Computed values

La2Pd3ZnSb4 [P-4m2, no. 115], on the lattice of La2Ni3ZnSb4; r²SCAN; DOS within ~0.2 eV of E_F: 0.325 states/eV per atom
NbC [F-43m, no. 216]; HISS; DOS within ~0.2 eV of E_F: 0.293 states/eV per atom; average v_F: 8.142 10⁵ m/s; Hill-averaged shear modulus G_H: 89.62 GPa; modulus of elasticity (Hill average): 238.6 GPa; E − E_rocksalt: 615.3 meV/atom; ν_VRH: 0.331 [measured: NbC (B1, Fm-3m): shear modulus = 188 GPa (300 K); NbC (Fm-3m): Young's modulus = 580 GPa; NbC (fcc, Fm-3m): Poisson's ratio = 0.21]
A15 Cr3Si, +3% biaxial strain in the (001) plane; SCAN; DOS within ~0.2 eV of E_F: 0.665 states/eV per atom; E_strain: 32.57 meV/atom; mean in-plane stress σ_∥ (positive = tensile): 15.13 GPa
Y6CoBiSb [P-6], +1% biaxial strain in the (10-10) plane; OFR2 (remark: doubtful: the average over energy may be far from the value at the Fermi level itself, and can even change the other way); DOS within ~0.2 eV of E_F: 1.294 states/eV per atom
SrLa2Cu3Ag3 [P-62m, no. 189], +1.6% uniaxial strain along [11-20]; DFT-LDA; DOS within ~0.2 eV of E_F: 0.670 states/eV per atom
Ru4Pd5 [I4/mmm, no. 139]; DFT-LDA; DOS within ~0.2 eV of E_F: 1.407 states/eV per atom
Li2IrBr2Cl4 [P-1, no. 2]; DFT-LDA; DOS within ~0.2 eV of E_F: 0.742 states/eV per atom
Sr2Cu2Al [R-3m, no. 166]; r2SCAN+SOC; DOS within ~0.2 eV of E_F: 0.651 states/eV per atom
YMn2Al2 [I4/mmm, no. 139]; GGA-PBEsol (remark: not the ground state); DOS within ~0.2 eV of E_F: 0.892 states/eV per atom; degree of spin polarisation around E_F: -33.26 %; maximum site-projected spin moment: 2.511 μ_B; MAE per atom (> 0 for easy axis): 0.135 meV/atom; magneto-crystalline anisotropy energy (MAE) per volume (positive values favour an easy axis): 1.256 MJ/m³; orbital magnetic moment of the most magnetic element: 0.017 μ_B
Ba2HfBiO6 [P-1, no. 2], -2.4% biaxial strain in the (010) plane, other dimensions held; r²SCAN; DOS within ~0.2 eV of E_F: 0.232 states/eV per atom; E_strain: 19.52 meV/atom; mean in-plane stress σ_∥ (positive = tensile): -8.416 GPa
Hf2Sn [I4/mmm, no. 139], +3% biaxial strain in the (001) plane; MN15-L (remark: doubtful: the average over energy may be far from the value at the Fermi level itself, and can even change the other way); DOS within ~0.2 eV of E_F: 0.469 states/eV per atom
V4N [Pm-3m, no. 221], on the lattice of Mn4N; GGA-PBEsol; DOS within ~0.2 eV of E_F: 1.039 states/eV per atom; stiffness matrix element C11: 587.4 GPa; stiffness matrix element C12: 372.4 GPa; stiffness matrix element C44: -20.25 GPa
Nb5Zn [P4/mmm, no. 123]; GGA-PBEsol; DOS within ~0.2 eV of E_F: 1.037 states/eV per atom
V7Mo2 [C2/m, no. 12], +2.25% biaxial strain in the (100) plane, other dimensions held; r²SCAN; DOS within ~0.2 eV of E_F: 1.357 states/eV per atom; E_strain: 19.37 meV/atom; mean in-plane stress σ_∥ (positive = tensile): 9.571 GPa
RbCuCoTe2 [I-4m2, no. 119]; WC; DOS within ~0.2 eV of E_F: 0.972 states/eV per atom; degree of spin polarisation around E_F: -57.95 %; maximum site-projected spin moment: 1.775 μ_B
NbVCo6 [P-6m2, no. 187]; HSE; DOS within ~0.2 eV of E_F: 0.456 states/eV per atom
NiCo2CuSn4 [C2/m, no. 12]; HSE; DOS within ~0.2 eV of E_F: 0.390 states/eV per atom
MoAlO2 [R-3m, no. 166]; HSE; DOS within ~0.2 eV of E_F: 0.184 states/eV per atom; average v_F: 8.700 10⁵ m/s
AuIn2SnBi [P3m1], +3% biaxial strain in the (0001) plane; r2SCAN+rVV10; DOS within ~0.2 eV of E_F: 0.431 states/eV per atom
Ca2PtNi3 [R-3m, no. 166]; vdW-DF-cx; DOS within ~0.2 eV of E_F: 0.864 states/eV per atom
Nb3CrAl2Si2 [P3m1]; HSE; DOS within ~0.2 eV of E_F: 0.466 states/eV per atom
La2FeGaC [P4/mmm]; r²SCAN; DOS within ~0.2 eV of E_F: 0.792 states/eV per atom; degree of spin polarisation around E_F: -15.80 %; maximum site-projected spin moment: 1.958 μ_B
Mn3FePt2 [P4/mmm, no. 123], on the lattice of Mn3FeNi2; r²SCAN (remark: doubtful: the run may have ended in a false, metastable or unconverged electronic or spin state); DOS within ~0.2 eV of E_F: 0.866 states/eV per atom; degree of spin polarisation around E_F: 8.74 %; maximum site-projected spin moment: 3.098 μ_B
Sr2HfTiSe6 [P4mm, no. 99], at 0.5 GPa; r²SCAN; DOS within ~0.2 eV of E_F: 0.141 states/eV per atom